First-principles data

r2SCAN, averaged at 300 K gives thallium scandium chloride (Tl3ScCl6) (space group Fm-3m) a ⟨m_h*⟩ of 0.742 m_0.

r2SCAN+rVV10 predicts that platinum scandium chloride (PtSc6Cl10) (space group P-1) has a heat of formation of -2.18 eV per atom.

DFT (r2SCAN) predicts that strontium aluminum silicide (SrAlSi) (space group P-6m2) has a solar-weighted absorptance of a planar surface of 58 %, a Q_LSP (−ε′/ε″) at 633 nm of 0.00, a reflectance R at λ = 633 nm of 31 % and a visible light transmission (VLT) at 10 nm film thickness of 42 %.

DFT-PBEsol predicts that strontium iridium germanide (Sr3Ir4Ge4) (space group I-43m) has a line resistivity at 8 nm linewidth and 300 K (square cross-section) of 180.0 uOhm cm.

r2SCAN+rVV10 predicts that LaSbS (space group P4/nmm) has a main component V_zz of the antimony EFG tensor of -41.94 10²¹ V/m², a Sb quadrupolar asymmetry parameter η_Q of 0.00 and a highest ¹²¹Sb NQR frequency of 165.2 MHz.

DFT (r2SCAN) gives the Au-Cd compound Au3Cd (space group I4/mmm) a heat of formation of -0.16 eV per atom.

hybrid DFT (HSE06) predicts that chalcopyrite ZnSiP2 has a calculated direct band gap of 2.00 eV, a calculated density of 3.38 g/cc and a decomposition energy ΔE_d (compound minus competing phases) of -145 meV/atom. In the lab, ZnSiP2 (I-42d) shows a smallest direct gap of 3.03 eV (80 K, thermoreflection) and a density of 3.39 g/cm³ (X-ray).

DFT (r2SCAN) predicts that the Sc-Ni-Sn compound ScNiSn (space group F-43m) has a magnetic moment of 0.00 Bohr magnetons per atom.

hybrid DFT (HSE06) gives CuCd4PS3 (space group P3m1) a heat of formation of -0.54 eV per atom.

DFT-PBEsol predicts that the Zr-Sn compound ZrSn2 (space group Fddd) has a product λ⟨ω²⟩ of EPC constant and mean square phonon frequency of 70 meV² and an Allen–Dynes logarithmic average frequency of 14.2 meV.

r2SCAN+rVV10, from the Fermi surface predicts that strontium copper phosphide (Sr2Cu6P5) (space group I4/mmm) has an average plasma frequency of 3.11 eV.

HSE06+D3 gives Na3O(CN) (space group P4mm) a mean atomic volume of 14.5 A^3/atom.

DFT (r2SCAN) gives CaSiO3-walstromite (remark: without LO-TO splitting) a highest phonon wavenumber at q = 0 (without LO–TO splitting) of 1055 cm^-1.

hybrid DFT (HSE06) predicts that lead cadmium fluoride (Pb2CdF6) (space group Immm) has a calculated direct band gap of 5.50 eV.

DFT (r2SCAN) predicts that sodium lithium tantalum oxide (NaLi6TaO6) (space group R-3m) has a calculated density of 4.16 g/cc, a decomposition energy ΔE_d (compound minus competing phases) of 19 meV/atom and an E_coh of 4.89 eV per atom.

a thermal average over PBEsol's bands (fitted to HSE06's) gives rubidium indium oxide (RbInO2) (space group R-3m) (carriers: electrons) a HSE06 conductivity effective mass of electrons of 0.309 m_0.

hybrid DFT (HSE06) gives GaBrCl2 (space group C2/m) a calculated band-gap energy of 5.09 eV.

r2SCAN+rVV10 gives NaInTeSe (space group Fmmm) a heat of formation of -0.84 eV per atom.

DFT (r2SCAN) gives sodium lithium tantalum oxide (NaLiTa2O6) (space group P4_2/nmc) a heat of formation of -2.91 eV per atom.

DFT (r2SCAN) predicts that CuBe2BS4 (space group P-42_1m) has a calculated band-gap energy of 2.61 eV.

linear response in r2SCAN gives the Li-Au-Sn compound Li2Au3Sn (space group P-3m1) an electron-phonon coupling strength of 0.70.

DFT (r2SCAN) predicts that Li2NbSbO6 (space group C2) has a magnetic moment of 0.00 Bohr magnetons per atom.

r2SCAN, for the best-conducting or the mean polarisation gives the Pd-Zn-Al compound Pd2ZnAl (space group Fm-3m) a lowest plasmon energy for the most conductive or the average polarisation of 15.64 eV.

GW (G₀W₀@r2SCAN) predicts that lutetium actinium aluminum oxide (LuAc2AlO6) (space group Fm-3m) (start: r²SCAN) has a calculated band-gap energy of 5.40 eV.